First-principles data

wurtzite MgTe, biaxially strained by -0.5% in the (0001) plane | PET-OMat-S (machine-learned potential) | energy relative to the unstrained cell 0.335 meV/atom | mean in-plane stress, positive in tension -0.312 GPa
LaAlO3 in I4/mcm, +1.5% uniaxial strain along [001] | PBE | energy relative to the unstrained cell 1.741 meV/atom | uniaxial stress, positive in tension 3.474 GPa
Zr3GeO8 in I-42m, ε_[110] = +1%, uniaxial | PBE | energy relative to the unstrained cell 0.795 meV/atom | uniaxial stress, positive in tension 2.440 GPa
Sc4Al3N7 in Immm, +2.4% (001) biaxial strain, out-of-plane dimension fixed | MACE-MPA-0 (machine-learned potential) | energy relative to the unstrained cell 18.75 meV/atom | mean in-plane stress, positive in tension 11.51 GPa
HfSn3Se6S2, sheet, -0.75% biaxial strain in its plane | PET-MAD-S 1.6+D3(BJ) (machine-learned potential) | energy relative to the unstrained cell 1.215 meV/atom | mean in-plane stress, positive in tension -0.639 N/m
BaReO3 in P63mc, biaxially strained by -2% in the (0001) plane | PET-OMAD-S (machine-learned potential) | energy relative to the unstrained cell 5.070 meV/atom | mean in-plane stress, positive in tension -2.964 GPa
NiPtO4, two-dimensional (2D) nanosheet, in-plane ε_xx = ε_yy = +1% | PBE | energy relative to the unstrained cell 2.649 meV/atom | mean in-plane stress, positive in tension 1.619 N/m
Fe2Si5 in P4/mmm, biaxially strained by +3% in the (001) plane | PET-OMAD-S (machine-learned potential) | energy relative to the unstrained cell 23.18 meV/atom | mean in-plane stress, positive in tension 8.975 GPa
TiSn2S5Se in P3m1, +2.25% uniaxial strain along [0001] | MACE-MPA-0+D3(BJ) (machine-learned potential) | energy relative to the unstrained cell 1.109 meV/atom | uniaxial stress, positive in tension 0.710 GPa
InGaN2 in Cm, ε_[010] = -1%, uniaxial | GFN1-xTB (tight binding) | energy relative to the unstrained cell 0.478 meV/atom | uniaxial stress, positive in tension -1.049 GPa
ZrPtS4 in P2/m, +2.25% shear strain between [010] and [001] | MACE-MPA-0+D3(BJ) (machine-learned potential) | energy relative to the unstrained cell 0.735 meV/atom | shear stress 0.515 GPa
GaAlN2 in P3m1, biaxially strained by -2% in the (0001) plane | PBEsol+D3(BJ) (remark: doubtful: it includes the strain energy of another functional's geometry) | energy relative to the unstrained cell 27.82 meV/atom